First-principles data

[HSE06 hybrid DFT] alpha-Al2O3, F-Ca pair (F_O–Ca_Al), charge +2, spin 1, about C1 symmetry, nucleus: O with 4 Al at 1.88 to 2.15 Å and 1 O at 2.13 Å, with the most spin: ¹⁷O hyperfine coupling (Axx + Ayy + Azz)/3 = -29.1 MHz, anisotropic part b of the ¹⁷O hyperfine interaction (A∥ = a_iso + 2b) = -39.8 MHz, ¹⁷O CQ = -8.35 MHz, electric field gradient asymmetry parameter = 0.39, N↑ − N↓ in the atom's Voronoi cell = 0.483 electrons, s-orbital spin population in the atom's PAW sphere = 0.011 electrons
[HSE06 hybrid DFT] m-ZrO2, Si-Nb pair (Si_Zr–Nb_Zr), charge -1, spin 1, about C1 symmetry, nucleus: O with 3 Zr at 2.15 to 2.22 Å and 1 Nb at 2.30 Å, 2.3 Å from the atom with the most spin: ¹⁷O hyperfine coupling (Axx + Ayy + Azz)/3 = 1.94 MHz, anisotropic part b of the ¹⁷O hyperfine interaction (A∥ = a_iso + 2b) = 1.01 MHz, ¹⁷O CQ = -1.31 MHz, electric field gradient asymmetry parameter = 0.44, N↑ − N↓ in the atom's Voronoi cell = 0.042 electrons, s-orbital spin population in the atom's PAW sphere = -0.001 electrons
[HSE06 hybrid DFT] rutile SnO2, Cr at the Sn position (Cr_Sn), charge +2, spin 1, about C2v symmetry, nucleus: O with 1 Cr at 1.67 Å and 2 Sn at 2.24 Å, 1.67 Å from the atom with the most spin: ¹⁷O hyperfine coupling (Axx + Ayy + Azz)/3 = 5.84 MHz, anisotropic part b of the ¹⁷O hyperfine interaction (A∥ = a_iso + 2b) = 2.55 MHz, ¹⁷O CQ = -2.57 MHz, electric field gradient asymmetry parameter = 0.86, N↑ − N↓ in the atom's Voronoi cell = -0.101 electrons, s-orbital spin population in the atom's PAW sphere = -0.002 electrons
[r2SCAN on HSE06 geometries] monoclinic HfO2 [P21/c], In on Hf's site next to interstitial Cu, charge +1, spin 1/2, about C1 symmetry, nucleus: O with 1 Cu at 1.90 Å, 2 Hf at 2.09 to 2.17 Å and 1 In at 2.25 Å, 1.9 Å from the atom with the most spin (remark: in a test radical the isotropic part was over 25% off the all-electron value): ¹⁷O hyperfine coupling (Axx + Ayy + Azz)/3 = -37.5 MHz, anisotropic part b of the ¹⁷O hyperfine interaction (A∥ = a_iso + 2b) = -18.8 MHz
[DD-PBE0 on HSE06 geometries] β-Ga2O3 [C2/m], Li at the Ga position (Li_Ga), charge +1, spin 3/2, on the Ga site with 4 O at a mean 1.84 Å, about Cs symmetry, nucleus: O with 3 Ga at 1.85 to 2.01 Å, 4.91 Å from the atom with the most spin, mean of 2 alike (remark: the ground state is unsure): ¹⁷O hyperfine coupling (Axx + Ayy + Azz)/3 = -12.3 MHz, anisotropic part b of the ¹⁷O hyperfine interaction (A∥ = a_iso + 2b) = -8.12 MHz, ¹⁷O CQ = 3.24 MHz, N↑ − N↓ in the atom's Voronoi cell = 0.137 electrons
[DD-PBE0 on HSE06 geometries] HfZrO4 [Pc], Si on Hf's site next to W on Hf's site, polar orthorhombic phase, Hf and Zr in alternate (001) planes, charge -1, spin 3/2, about C1 symmetry, nucleus: O with 1 Si at 1.67 Å and 2 Zr at 2.16 to 2.32 Å, 3.15 Å from the atom with the most spin: ¹⁷O hyperfine coupling (Axx + Ayy + Azz)/3 = -5.20 MHz, anisotropic part b of the ¹⁷O hyperfine interaction (A∥ = a_iso + 2b) = -1.00 MHz, ¹⁷O CQ = -4.68 MHz, N↑ − N↓ in the atom's Voronoi cell = 0.032 electrons
[DD-PBE0 on HSE06 geometries] rutile TiO2 [P42/mnm], Rh on Ti's site, charge +1, spin 1, about Cs symmetry, nucleus: O with 2 Ti at 1.95 to 1.96 Å and 1 Rh at 1.99 Å, 1.99 Å from the atom with the most spin: ¹⁷O hyperfine coupling (Axx + Ayy + Azz)/3 = 0.66 MHz, anisotropic part b of the ¹⁷O hyperfine interaction (A∥ = a_iso + 2b) = -3.03 MHz, ¹⁷O CQ = -4.07 MHz, N↑ − N↓ in the atom's Voronoi cell = 0.064 electrons
[HSE06 hybrid DFT] cubic Y2O3 [Ia-3], Al on Y's site, charge -1, spin 1/2, on the Y site with 6 O at a mean 2.28 Å, about C1 symmetry, nucleus: O with 4 Y at 2.22 to 2.31 Å, 4.2 Å from the atom with the most spin: ¹⁷O hyperfine coupling (Axx + Ayy + Azz)/3 = -17.8 MHz, anisotropic part b of the ¹⁷O hyperfine interaction (A∥ = a_iso + 2b) = -3.54 MHz, ¹⁷O CQ = -0.96 MHz, electric field gradient asymmetry parameter = 0.74, N↑ − N↓ in the atom's Voronoi cell = 0.068 electrons, s-orbital spin population in the atom's PAW sphere = 0.002 electrons